First-principles data

A neutral Sr vacancy in Sr3MgY3S8 [R-3m, #166] (30 atoms per supercell) was studied in r2SCAN+D3(BJ)-ATM, where its N(E) within ~0.4 eV of E_F equals 0.000 states/eV per atom.